First-principles data

Ir-Rh-Co-Al compound IrRh2CoAl4 in No. 166, (10-10) surface, 6.0 Å film by DFT-PBEsol => net magnetic moment μ 0.0 μB per atom
Ti2Pd2Sn in R-3m, (0001) surface, 4.7 Å film by r2SCAN+D3(BJ)-ATM => net magnetic moment μ 0.4 μB per atom
barium nickel oxide Ba3Ni2O6 in No. 139, (101) surface, 7.6 Å film by DFT-r2SCAN => net magnetic moment μ 0.4 μB per atom
nickel antimonide Ni8Sb in No. 139, (110) surface, 10.6 Å film by GAM => net magnetic moment μ 0.3 μB per atom